First-principles data

| crystal | space group | system | theory | remark | result |
|---|---|---|---|---|---|
| free-standing (100) slab of polar orthorhombic (Pca21) ZrO<sub>2</sub> with 6 cation layers | - | polar axis: c, supercell: 1x2, adsorbates: none | one-shot HSE06 on r2SCAN+rVV10 orbitals and geometries | this method missed its lab check; the k-mesh can miss a band edge | mean bulk-based ionization potential (IP) of the top and bottom surfaces 8.53 eV |
| the reaction SiFI2* → SiI2* + F* on Si-terminated C54-TiSi2(111) | - | - | harmonic transition-state theory on RPBE//rev-vdW-DF2 | - | lg(k<sub>fwd</sub>/s⁻¹) at 200 °C 7.4; lg(k<sub>fwd</sub>/s⁻¹) at 300 °C 8.3; lg(k<sub>fwd</sub>/s⁻¹) at 400 °C 9.0; log10 of the reverse rate constant in s⁻¹ at 300 °C, per site at unit coverages 9.2 |
| cobalt disilicide | Fm-3m | isolated 1.84 nm thick (111) slab, atomic layers: 18, termination: Si on Co (both surfaces), as-cut outer layer spacing: 0.77 Å, adsorbate: N (ordered, top surface), coverage: 8.2 atoms/nm² | r2SCAN | the adsorbed layer is unstable against desorbing as molecules | DOS(E<sub>F</sub>) normalised by the number of atoms in the conductor 0.365 states/(eV atom) |
| the gas-phase reaction ZnMe2(NMe3) → ZnMe2 + NMe3 | - | - | a collision-limit estimate on PBE0-D3(BJ) | not checked against measurements; at the collision or kT/h limit | upper-bound log10 k(p→∞) at 200 °C, with k in s⁻¹ 13.0; upper-bound log10 k(p→∞) at 300 °C, with k in s⁻¹ 13.1 |
| molybdenum disilicide | I4/mmm | random substitution of molybdenum by silicon, Mo-site fraction 37%, overall site fraction 12.2/100, no phonons, direction-averaged | r2SCAN + Kubo-Greenwood on PBEsol geometries | not checked against measurements; the host has few or slow carriers, so it may be off severalfold; the lattice partly rebuilt itself on relaxing | residual resistivity ρ<sub>0</sub> 213 μΩ cm; specific residual resistivity of the defects ρ<sub>0</sub>/c 18 μΩ cm per % of sites |
| dimolybdenum carbide | Pbcn | neutral v<sub>Mo</sub> defect | r2SCAN | not checked against measurements | E<sub>form</sub> vs. elemental bulk Mo 2.52 eV |
| monoclinic (P21/c) ZrO2 with Sr on 3.12% of the cation sites and compensating vacancies on 1.56% of the O sites | - | clamped to the polar phase's (111) plane at +1% biaxial strain, in its own lowest orientation, one quasi-random Zr31SrO63 cell | r2SCAN | not checked against measurements | min(a<sub>pc</sub>, b<sub>pc</sub>, c<sub>pc</sub>) 4.976 Å; intermediate axis length of the pseudocubic unit cell 5.144 Å; longest pseudocubic lattice parameter 5.338 Å |
| gaseous HfCl3(NH2)⁻ | - | doublet, anion of: amidotrichlorohafnium | ωB97X-D3(BJ) | - | Hirshfeld charge of the hafnium atom 0.34 e; lowest Hirshfeld partial charge on any Cl atom -0.37 e; maximum Cl partial atomic charge (Hirshfeld) -0.35 e; stockholder (Hirshfeld) charge on the amido ligand -0.27 e; net Hirshfeld spin population at the Hf site 0.88; spin population (Hirshfeld) of each chlorine atom 0.03 |
| ordered Hf<sub>0.5</sub>Zr<sub>0.5</sub>O<sub>2</sub> | Pc | Si<sub>Hf</sub> defect, ordered alloy, lowest-energy configuration for each charge state | HSE06 | not checked against measurements | (+1/0) defect level above the top of the valence band 1.04 eV; d(E<sub>T</sub> − E<sub>V</sub>)/dp, +1/0 level 4 meV/GPa; pressure coefficient of E<sub>C</sub> − ε(+1/0) 7 meV/GPa |
| 3-layer stack of α-In2Se3 (fourfold side down) in AbBcA CbBaC AbBcA stacking | - | stacking sequence read from the bottom up, capital letters denote anions | r2SCAN+rVV10 | not checked against measurements; rough, as the gap is nearly or fully closed | interlayer binding energy E<sub>b</sub> per interface 16.60 meV/Å^2; electrostatic potential of the top vacuum region relative to the bottom one -2972.7 mV; 2D electric polarization along the upward surface normal -26.321 pC/m |
| amorphous Ga2O3 | - | Ga atom (bonded to 5 O; to 4 O without the defect; 3.63 Å from the defect) at an O vacancy (charge +2; the missing O was bonded to 3 Ga; nearest metals Ga at 2.4 Å, Ga at 2.5 Å, Ga at 2.6 Å, Ga at 3.5 Å and Ga at 3.5 Å) | LAK on r2SCAN geometries | such values missed their lab check; a learned potential made the glass; includes a lasting rearrangement of the glass | NQCC C_Q for Ga-71 -14.2 MHz |
| gaseous HfCl4(SMe2)⁻ | - | doublet, anion of: tetrachloro(dimethyl sulfide)hafnium | ωB97X-D3(BJ) | - | Hirshfeld charge of the hafnium atom 0.30 e; lowest Hirshfeld partial charge on any Cl atom -0.35 e; maximum Cl partial atomic charge (Hirshfeld) -0.32 e; Hirshfeld charge on the dimethyl sulfide ligand 0.06 e; net Hirshfeld spin population at the Hf site 0.74; minimum Hirshfeld spin population on any Cl atom 0.03 |
| MnP-type nickel monosilicide | Pnma | v<sub>Ni</sub>–Al<sub>Ni</sub>, ground-state configuration along the migration path | PBEsol | a rival form or path lies close; not checked against measurements | lowest principal elastic dipole moment (positive sign: defect expands the lattice) -0.1 eV; P<sub>2</sub>, elastic dipole tensor eigenvalue with P<sub>1</sub> ≤ P<sub>2</sub> ≤ P<sub>3</sub> (positive for expansion) 2.4 eV; maximum eigenvalue of the elastic dipole tensor P<sub>ij</sub> (positive = expansive) 4.9 eV |
| amorphous HfO<sub>2</sub> with 6.7×10¹⁴ OH/cm² | - | reaction SiPh(OMe)3 → SiPh(OMe)2* + OMe* (SiPh(OMe)3 = trimethoxy(phenyl)silane), A = 1.19 nm² per cell | ωB97M-V//r2SCAN+rVV10 | r2SCAN+rVV10 missed its lab check on barriers; a lower path may exist; a proton moves first, over the path's highest saddle; one patch of a glass that a learned potential made | transition-state energy of a proton's move on adsorption (relative to the separated reactants) -1.05 eV |
| isolated system of one neutral nitrogen atom and one neutral phosphorus atom | - | lowest state found, head-on (180° c.m. scattering), c.m. energies | scalar-relativistic PBE0 | not checked against measurements | distance of closest approach r<sub>0</sub> at E = 1000 eV 0.3115 Å; distance of closest approach r<sub>0</sub> at E = 3000 eV 0.1813 Å |
| interstitial H in amorphous In-Ga-Zn oxide (In:Ga:Zn = 3:2:1) | - | 174-atom sample no. 6 | HSE06 (relaxed in HSE06) | a learned potential made the glass; not checked against measurements; the RPA puts such levels lower in energy | conduction band minimum minus the (+1/-1) transition level from the lowest formation energy over sites in each charge state (only the hydride included for -1) -0.93 eV; (+1/-1) charge transition level below the conduction band minimum, between the most stable site of each charge state -0.60 eV |